Ba$_{3}$Sc$_{2}$ZrO$_{9}$ (No. 164) by MACE-MPA-0 (machine-learned potential) → lowest optical phonon at the zone centre (negative if imaginary) 76.35 cm⁻¹
LaBi (No. 225) by HSE06 hybrid DFT → density of states within about 0.4 eV of the Fermi level 0.113 states/eV per atom
KAlTe$_{2}$ (No. 84) by HSE06 hybrid DFT → lattice constant a 7.906 Å, lattice constant c 6.358 Å, density 2.685 g/cm³, mean distance to the nearest neighbour 2.843 Å, shortest distance from K to its first shell of neighbours 3.507 Å, longest distance from K to its first shell of neighbours 4.260 Å
PbIn$_{2}$O$_{4}$ (No. 227) by HSE06 hybrid DFT → calculated band gap 3.14 eV
zinc-blende CoN, +2% biaxial strain in the (110) plane by PBEsol+DMFT → calculated band gap 0.00 eV
orthorhombic La$_{2}$CuO$_{4}$, +2% biaxial strain in the (001) plane, other dimensions held by WC → density of states within about 0.4 eV of the Fermi level 0.167 states/eV per atom
4H-ZnS (P63mc), +1% biaxial strain in the (11-20) plane by Stillinger-Weber (force field) → energy relative to the unstrained cell 1.180 meV/atom, mean in-plane stress, positive in tension 0.945 GPa
ordered Be$_{2}$MgSe$_{0.5}$Te$_{2.5}$ (No. 8) by r2SCAN meta-GGA → mean distance from the Be site to its 4 nearest neighbours 2.470 Å
Ga$_{2}$Se$_{3}$ (No. 148) by SevenNet-l3i5 (machine-learned potential) → formation energy -0.36 eV/atom; vs observed: Ga2Se3 (phase not stated): formation enthalpy = -406 kJ/mol
wurtzite-stannite MgCu$_{2}$SiS$_{4}$, -0.5% biaxial strain in the (001) plane by DFT (PBEsol) → hole mass (harmonic mean over directions) 0.744 m_e, energy relative to the unstrained cell 0.468 meV/atom, mean in-plane stress, positive in tension -0.722 GPa
Rb$_{2}$PbSe$_{2}$O$_{8}$ (No. 166) by DFT (PBEsol) → calculated band gap 3.37 eV
GeSi$_{5}$ (No. 156), +1.2% uniaxial strain along [11-20] by Tersoff (force field) → volume 20.6 Å³/atom
GeTiO$_{3}$ (No. 99), on the lattice of GeZrO3 by sX-LDA → onset of strong absorption (10 per μm) 3.925 eV, reflectance at 589 nm 16.35 %, refractive index at 589 nm 2.357, extinction coefficient at 589 nm 0.000, refractive index at 193 nm 2.568, extinction coefficient at 193 nm 1.602
Ba$_{2}$ScTaO$_{6}$ (No. 123), -0.5% uniaxial strain along [001] by PET-OMat-S (machine-learned potential) → volume 14.4 Å³/atom
ordered CsAl$_{0.5}$Ga$_{0.5}$C$_{2}$O$_{6}$ (No. 2), +2% uniaxial strain along [100] by r2SCAN meta-GGA → lattice constant a 4.849 Å, lattice constant b 7.337 Å, lattice constant c 8.220 Å, density 3.700 g/cm³, mean distance to the nearest neighbour 1.525 Å, shortest distance from Cs to its first shell of neighbours 2.998 Å
V2Ir3Zn (P4/mmm) by DFT (PBEsol) → formation energy -0.44 eV/atom